Computed values

hydroxylated α-Al2O3(0001), with 15.3 bridging OH per nm², reaction O-H* + (O)2Zr(C5H5)(NMe2)* → (O)3Zr(C5H5)* + HNMe2 (later ligand exchange; following O-H* + ZrCp(NMe2)3 → O-Zr(C5H5)(NMe2)2* + HNMe2 and then O-H* + O-Zr(C5H5)(NMe2)2* → (O)2Zr(C5H5)(NMe2)* + HNMe2; the grafted Zr is bonded to three O of the surface), 1.37 nm² cell by r2SCAN+rVV10 (remark: not checked against measurements; the proton has already passed before the step; the starting fragment isn't quite the equation's) -> reaction energy ΔE with the products at infinite separation 1.17 eV, surface reaction energy before desorption of the gaseous product 0.72 eV, desorption energy of the gaseous byproduct 0.44 eV
α-cristobalite SiO2(101) slab terminated with F at an areal density of 4.9 nm⁻², etch step (*O)SiF3 + HF(g) + NH3(g) → *OH + NH3(g) + SiF4(g) (HF breaking the last Si-O back bond, with NH3 as the proton's relay; once the site has reacted with 2 HF), lateral cell size: 1.63 nm² by RPBE//r2SCAN+rVV10 (remark: not checked against measurements) -> net energy change from isolated reactants to isolated products -0.54 eV, final-state energy relative to the separated reactants (products still adsorbed) -0.68 eV, energy to remove the two co-adsorbed product molecules to the gas phase 0.14 eV
Mn diffusion along the Cu(111)/N-terminated WC-type TaN(0001) coincidence interface, 4:3 lattice match, 30° rotation, strains of -0.6% and -0.6% in TaN by RPBE (remark: the same calculation in r2SCAN missed its lab check; an idealized interface) -> migration barrier of the Mn_Cu–V_Cu complex in the [-101] direction 0.74 eV, migration barrier of the Mn_Cu–V_Cu complex in the [1-21] direction 0.74 eV
HCHO* → HCO* + H* on Ru(0001) precovered with 1.3 dmpd nm⁻², 1.59 nm² cell, dmpd: 2,4-dimethylpentadienyl by optB88-vdW//rev-vdW-DF2 (remark: the same calculation in rev-vdW-DF2 missed its lab check on clean surfaces' barriers) -> E_a from the adsorbed reactant 0.42 eV